DFT results

an interstitial H2 molecule in amorphous In-Ga-Zn oxide (In:Ga:Zn = 10:1:1), Fermi level at the conduction band minimum, against H2 gas by HISS (remark: a learned potential made the glass; not checked against measurements) -> standard deviation over sites beside voids of the formation energy (charge 0, where H2 stays whole) 0.16 eV
interstitial O$_2$ in a-InGaZnO$_4$, E$_C$ − E$_F$ = 0 eV, reference: O$_2$(g) by DFT-r2SCAN (remark: a learned potential made the glass; not checked against measurements, and a related check on crystals missed; without dispersion) -> standard deviation over sites beside voids of the formation energy (charge 0) 0.38 eV, standard deviation over sites beside voids of the formation energy (charge -1) 0.30 eV, standard deviation over sites beside voids of the formation energy (charge -2) 0.38 eV
O$_2$ as a molecular interstitial in an amorphous oxide with cation composition In:Ga = 2:1, E$_C$ − E$_F$ = 0 eV, reference: O$_2$(g) by DFT-r2SCAN (remark: a learned potential made the glass; not checked against measurements, and a related check on crystals missed; without dispersion) -> standard deviation over sites beside voids of the formation energy (charge 0) 0.55 eV, standard deviation over sites beside voids of the formation energy (charge -1) 0.41 eV, standard deviation over sites beside voids of the formation energy (charge -2) 0.64 eV
N$_2$ as a molecular interstitial in an amorphous oxide with cation composition In:Ga = 1:5, E$_C$ − E$_F$ = 0 eV, reference: N$_2$(g) by HISS (remark: a learned potential made the glass; not checked against measurements; without dispersion) -> standard deviation over sites beside voids of the formation energy (charge 0) 0.37 eV
H2O impurity (one molecule, intact or as two OH) in amorphous 2:1:1 In-Ga-Zn oxide, Fermi level at the conduction band minimum, against water vapour by HSE06 (relaxed in HSE06) (remark: a learned potential made the glass; not checked against measurements, and a related check on crystals missed; without dispersion) -> standard deviation over sites beside voids of the formation energy (charge 0, as a whole molecule) 0.45 eV
H2O impurity (one molecule, intact or as two OH) in amorphous 5:1:3 In-Ga-Zn oxide, Fermi level at the conduction band minimum, against water vapour by DFT-HSE06 (remark: a learned potential made the glass; not checked against measurements, and a related check on crystals missed; without dispersion) -> standard deviation over sites beside voids of the formation energy (charge 0, as two hydroxyls) 0.34 eV, standard deviation over sites beside voids of the formation energy (charge 0, as a whole molecule) 0.29 eV
one added water molecule (whole or as two hydroxyls) in amorphous In-Zn oxide (In:Zn = 1:3), Fermi level at the conduction band minimum, against water vapour by HISS (remark: a learned potential made the glass; not checked against measurements, and a related check on crystals missed; without dispersion) -> standard deviation over sites beside voids of the formation energy (charge 0, as two hydroxyls) 0.26 eV
interstitial H$_2$ in a-In$_2$O$_3$, E$_C$ − E$_F$ = 0 eV, reference: H$_2$(g) by DFT-r2SCAN (remark: a learned potential made the glass; not checked against measurements) -> standard deviation over sites beside voids of the formation energy (charge 0, where H2 stays whole) 0.06 eV
interstitial N$_2$ in an amorphous In–Ga–Zn oxide with atomic ratio In:Ga:Zn = 3:1:1, E$_C$ − E$_F$ = 0 eV, reference: N$_2$(g) by HISS (remark: a learned potential made the glass; not checked against measurements; without dispersion) -> standard deviation over sites beside voids of the formation energy (charge 0) 0.45 eV